Computed values

| Compound | Symmetry | Case | Functional | Remark | Isotropic component of the ¹⁷⁷Hf hyperfine tensor [MHz] | ¹⁷⁷Hf anisotropic hyperfine parameter b (A∥ = a + 2b) [MHz] |
|---|---|---|---|---|---|---|
| ferroelectric orthorhombic hafnium(IV) oxide | - | N-Ta pair (N_O–Ta_Hf), charge +1, spin 1/2, on the O site with 3 Hf at a mean 2.10 Å, about C1 symmetry, nucleus: Hf with 6 O at 2.03 to 2.24 Å and 1 N at 2.26 Å, 2.26 Å from the atom with the most spin | r²SCAN on HSE06 geometries | hardly checked against measurements for such a metal; the electron may be partly the host's own; the isotropic part lacks core polarization | -19.4 | -0.42 |
| beta-Ga2O3 | C2/m | Hf on Ga's site next to Li on Ga's site, charge 0, spin 1/2, on the Ga site with 6 O at a mean 2.00 Å and the Ga site with 6 O at a mean 2.00 Å, about C1 symmetry, nucleus: Hf with 6 O at 1.93 to 2.23 Å, part of the defect, 4.73 Å from the atom with the most spin | HSE06 | the isotropic part lacks core polarization | -0.12 | 0.03 |
| hafnon (hafnium(IV) silicate) | - | B-Si pair (B_Si–Si_Hf), charge -2, spin 1/2, about Cs symmetry, nucleus: Hf with 8 O at 2.10 to 2.32 Å, 3.34 Å from the atom with the most spin, mean of 2 alike | HSE06 | the isotropic part lacks core polarization | -2.16 | -0.08 |
| ordered Hf0.5Zr0.5O2 | Pc | Mg-vacancy pair (Mg_Hf–V_O), polar orthorhombic phase, Hf and Zr in alternate (001) planes, charge -1, spin 1/2, on the O site with 2 Hf and 1 Zr at a mean 2.11 Å, about C1 symmetry, nucleus: Hf with 6 O at 2.01 to 2.23 Å, 3.58 Å from the atom with the most spin | HSE06 | the isotropic part lacks core polarization | 81.0 | 9.36 |
| C-type yttrium sesquioxide | - | Hf-vacancy pair (Hf_Y–V_O), charge 0, spin 1/2, on the Y site with 6 O at a mean 2.28 Å, about C1 symmetry, nucleus: Hf with 5 O at 2.06 to 2.23 Å, part of the defect, 4.1 Å from the atom with the most spin | HSE06 | hardly checked against measurements for such a metal; the isotropic part lacks core polarization | 52.3 | 1.88 |
| AlN (aluminium nitride) | - | Hf-Hf pair (Hf_Al–Hf_Al), charge -1, spin 1/2, about Cs symmetry, nucleus: Hf with 5 N at 2.04 to 2.93 Å, part of the defect and with the most spin, mean of 2 alike | r²SCAN on HSE06 geometries | hardly checked against measurements for such a metal; the orbital term is left out, and may be large; the isotropic part lacks core polarization | -1.46 | -5.73 |